Computed values

## HfVSe4 (C2/m), sheet, 1 layer
PBE+D3(BJ) results
cleavage energy Ecl: 0.50 J/m2

## Pt2SSe3 (Cm), sheet, 1 layer
rev-vdW-DF2 results
cleavage energy Ecl: 0.39 J/m2

## NiO8ICl (R3), sheet, 2 layers
r²SCAN+rVV10 results
cleavage energy Ecl: 0.25 J/m2

## HfTe5 (hafnium pentatelluride) (No. 63), sheet, 2 layers
PET-OMAD-S+D3(BJ) (machine-learned potential) results
cleavage energy Ecl: 0.63 J/m2

## MoWS3Se (No. 8), sheet, 1 layer
PBE+D3(BJ) results
cleavage energy Ecl: 0.55 J/m2

## AlTi5I2 (No. 139), sheet, 1 layer
PBE+D3(BJ) results
cleavage energy Ecl: 0.44 J/m2

## CdCl2 (cadmium chloride) (No. 166), sheet, 5 layers
PET-MAD-S 1.6+D3(BJ) (machine-learned potential) results
cleavage energy Ecl: 0.24 J/m2

## LiSbO2 (No. 99), sheet, 1 layer
rev-vdW-DF2 results
cleavage energy Ecl: 0.19 J/m2

## GaSe (gallium selenide) (No. 187), sheet, 2 layers
PBE+D3(BJ) results
cleavage energy Ecl: 0.30 J/m2

## MoTe2 (molybdenum ditelluride) (No. 11), sheet, 2 layers
PBE+D3(BJ) results
cleavage energy Ecl: 0.61 J/m2

## alpha-GeSe (Pnma), sheet, 3 layers
rev-vdW-DF2 results
remark: doubtful
cleavage energy Ecl: 0.46 J/m2

## H4MgCdO4 (No. 12), sheet, 2 layers
PET-MAD-S 1.6+D3(BJ) (machine-learned potential) results
cleavage energy Ecl: 0.59 J/m2

## ReMoS4 (No. 12), sheet, 1 layer
PBE+D3(BJ) results
cleavage energy Ecl: 0.59 J/m2

## TiS2 (P-3m1), sheet, 2 layers
DFT-LDA results
cleavage energy Ecl: 0.41 J/m2

## PtHfSe2Te2 (No. 6), sheet, 2 layers
PBE+D3(BJ) results
cleavage energy Ecl: 0.56 J/m2

## beta-lead(II) oxide, sheet, 2 layers
PBE+D3(BJ) results
cleavage energy Ecl: 0.41 J/m2